[r²SCAN + T-matrix and Boltzmann transport] 4H-SiC, Pd_Si defect, polytype 4H, site Si_h, q = +2, N_def = 1E20 cm^-3, carrier scattering excluded, direction-averaged (remark: this method missed its lab check on dopants that give free carriers): lattice thermal conductivity at 300 K (with only the defect's mass change) = 179 W/(m K)
[r²SCAN+rVV10] TaCl₅ on unpassivated, bare Ta(110), molecular adsorbate, areal density 0.81 nm⁻² (remark: at best metastable, as a reacted form is lower in r2SCAN+rVV10): deformation energy of the surface = 0.35 eV, deformation energy of the adsorbate = 2.86 eV, interaction energy of the deformed adsorbate and surface = -8.93 eV, nonlocal dispersion term of the adsorption energy = -0.94 eV, zero-point energy change on adsorption = 0.01 eV, highest harmonic wavenumber of the adsorbate = 334 cm-1